- ordered Sn0.375Si0.625 [P-4m2], aluminum on the tin site (site 2 of 2), on 1 of 12 sublattice sites: DFT (r2SCAN) substitution energy 0.10 eV
- (100) AlAsGeSr2 surface [P21/m], 14.6 Å slab: HISS electron affinity χ 2.81 eV
- Ag2MnS4Si [I-42m]: DD-r2SCANH net spin moment 0.62 μ_B/atom
- (001) GaGeMn surface [I4/mmm], 11.5 Å slab: hybrid DFT (HSE06) density of electronic states g(E) within roughly 0.2 eV on either side of the Fermi level 0.316 states/eV per atom, maximum spin magnetic moment on a single atom 3.917 μ_B
- PtSe8Sn2Ti [P2/m], neutral selenium vacancy (next to 1 Sn and 2 Ti), 24-atom supercell, referenced to the pure elements: r2SCAN+SOC (remark: doubtful: it includes the strain energy of another functional's geometry) energy of formation 1.46 eV
- Mn2ZnZr3 [P4/mmm]: DFT-PBEsol density of electronic states g(E) within roughly 0.2 eV on either side of the Fermi level 1.056 states/eV per atom, G_VRH 31.09 GPa, VRH Young's modulus 86.89 GPa, C11 242.4 GPa, C12 98.41 GPa, C13 100.2 GPa
- Ca4AuAgN2 [Amm2], (010) surface, 7.0 Å film: DFT-PBEsol IP 3.22 eV
- Al4SiSr2Zn3 [P-4m2], neutral zinc self-interstitial, 30-atom supercell, referenced to the pure elements: r2SCAN+D3(BJ)-ATM energy of formation 2.30 eV
- Al2AuGaLa, (100)-oriented film, film thickness ca. 9 Å, Miller indices {100} in the underlying tetragonal lattice, Sn substitution at the outermost Al positions: WC electron work function 3.92 eV
- (110) CoFeNiPd surface [P4mm], 5.4 Å slab: DFT-PBEsol density of electronic states g(E) within roughly 0.2 eV on either side of the Fermi level 1.168 states/eV per atom, near-E_F spin polarization -73.30 %, maximum spin magnetic moment on a single atom 3.075 μ_B
- IrMgRhTi [F-43m], neutral iridium vacancy, simulation box of 32 atoms: DFT-PBEsol density of electronic states g(E) within roughly 0.4 eV on either side of the Fermi level 0.349 states/eV per atom
- fischesserite Ag3AuSe2, bismuth on the selenium site, on 1 of 8 sublattice sites: hybrid DFT (HSE06) (remark: doubtful: it includes the strain energy of another functional's geometry) substitution energy 1.41 eV
- (010) MnNaO4Rb2 surface [P21/m], 5.9 Å slab: DFT-PBEsol electron affinity χ 1.69 eV
- (010) In5La6Zn surface [Cmmm], 16.4 Å slab: DFT (r2SCAN) (remark: doubtful: it includes the strain energy of another functional's geometry) γ_surf 0.75 J/m^2
- SSb6Se3Te5 [Cm]: HSE06+D3 average spacing between neighboring layers 10.07 Å
- (11-20) MgPd4ScSn2 surface [R-3m], 6.8 Å slab: DFT (r2SCAN) γ_surf 1.09 J/m^2
- Co2Hf [Fd-3m], molybdenum on the cobalt site, on 1 of 16 sublattice sites: PET-OMat-S (machine-learned potential) substitution energy 0.60 eV
- (10-10) CaCu2Si surface [P63/mmc], 10.5 Å slab: r2SCAN+rVV10 electron work function 3.51 eV
- ordered CdS0.2Se0.2Te0.6 [R3m]: DFT-PBEsol (remark: without LO-TO splitting) highest optical phonon frequency at Γ 269 cm-1
- AlAs2B2P [Imm2]: DFT (r2SCAN) electron effective mass 0.36 m_0
- ordered Ba0.5Ca0.5HfO3 [Imm2], nitrogen on the oxygen site (site 2 of 3), on 1 of 18 sublattice sites: DFT-PBEsol total spin moment per cell 1 μ_B, maximum spin magnetic moment on a single atom 0.634 μ_B
- BaSiTe3 [P-1], (001) surface, 7.9 Å film: PBEsol+D3(BJ) IP 4.98 eV
- LiCu2Si [Fm-3m]: DFT-PBEsol density of electronic states g(E) within roughly 0.2 eV on either side of the Fermi level 0.220 states/eV per atom, average Fermi velocity 10.78 10⁵ m/s
- As2B4PSb [R3m]: GW (G0W0@r2SCAN) calculated largest energy gap near the Fermi level 1.048 eV, calculated occupied-unoccupied gap 1.048 eV
- Ca5HfO8Sr [Immm]: DFT (r2SCAN) calculated band gap 4.59 eV
- Fe2IrCo5 [I4/mmm], neutral Fe vacancy, 32-atom cell, from the pure elements: DFT-PBEsol energy of formation 1.62 eV
- AlBaCu2, (11-20)-oriented film, thickness ≈ 13 Å, indices referred to the ordered cell, Ca substituted for the outermost Ba: hybrid DFT (HSE06) (remark: doubtful) density of electronic states g(E) within roughly 0.2 eV on either side of the Fermi level 0.587 states/eV per atom
- Pd4Sb4Sr3 [Pmmm], neutral strontium self-interstitial, simulation box of 33 atoms: hybrid DFT (HSE06) density of electronic states g(E) within roughly 0.4 eV on either side of the Fermi level 0.232 states/eV per atom
- (111) Mn3Rh surface [Pm-3m], 10.3 Å slab: DFT-PBEsol (remark: doubtful) nearest-neighbor distance averaged over all atoms 2.472 Å, distance between the top and bottom atomic planes of the slab 8.288 Å, closest atom–atom distance 2.451 Å
- LiO6ScTi2 [R3], bismuth on the titanium site (6-fold site), on 1 of 8 sublattice sites: r2SCAN+D3(BJ) total spin moment per cell 1 μ_B, maximum spin magnetic moment on a single atom 0.151 μ_B
- MoNb2Se6 [C2/m], two-dimensional crystal, number of layers: 1: rVV10 electron work function 5.40 eV
- HfPd9Sn2 [P4/mmm]: HSE12 density of electronic states g(E) within roughly 0.4 eV on either side of the Fermi level 0.156 states/eV per atom